Computed values

Cs6Br5Cl (C2/m)
functional: r2SCAN+rVV10
electrons per atom (filled shells, Cs 5p): 6.0
band centre from the valence band top (filled shells, Cs 5p): -6.21 eV
electrons per atom (filled shells, Br 4p): 5.8
band centre from the valence band top (filled shells, Br 4p): -0.25 eV
electrons per atom (filled shells, Cl 3p): 5.8
band centre from the valence band top (filled shells, Cl 3p): -0.62 eV

RbTaN2 (I-42d)
functional: r²SCAN
electron density of states mass: 1.1 m_e
effective density of conduction states at 300 K: 2.7e+19 per cm³
distance to the next conduction band: 0.37 eV
hole mass: 0.91 m_e
hole density of states mass: 1.6 m_e
effective density of valence states at 300 K: 4.9e+19 per cm³

LiSrIrF6 (P312)
functional: r²SCAN
electron density of states mass: 16 m_e
effective density of conduction states at 300 K: 1.5e+21 per cm³
distance to the next conduction band: 0.07 eV
distance to the next valence band: 0.00 eV

Na3Pu2VSe6 (C2/m)
functional: r²SCAN
nearest neighbours (V–Se): 2.70 Å
nearest neighbours (Pu–Se): 2.87 Å
nearest neighbours (Na–Se): 2.97 Å

Cu2NpI6 (C2/m)
functional: r2SCAN+U+rVV10
electrons per atom (filled shells, Cu 3d): 9.8
band centre from the Fermi level (filled shells, Cu 3d): -2.49 eV
electrons per atom (filled shells, Np 6d): 2.1
electrons per atom (filled shells, Np 5f): 4.1
band centre from the Fermi level (filled shells, Np 5f): -1.05 eV
electrons per atom (filled shells, I 5p): 5.2

Rb2KBiF6 (Fm-3m)
functional: r2SCAN shifted to the HSE06 gap
refractive index at long wavelengths: 1.50
electronic permittivity: 2.25
refractive index at 589 nm: 1.52
Abbe number: 46
onset of direct absorption at 1 per μm: 6.21 eV
calculated onset above band gap: 0.07 eV

CaSb10O10S6 (C2/c)
functional: r²SCAN
electron mass (at 4° from a): 1.4 m_e
electron mass (along b): 2.0 m_e
electron mass (at 4° from the normal to the ab plane): 6.5 m_e

NpTeCl (Pmmn)
functional: r2SCAN+rVV10 shifted to the HSE06 gap
calculated onset above band gap: 0.11 eV
onset of direct absorption at 10 per μm: 2.60 eV
direct absorption at 589 nm: 0.00 per μm
efficiency of an ideal solar cell 0.5 μm thick by direct absorption: 17.6 %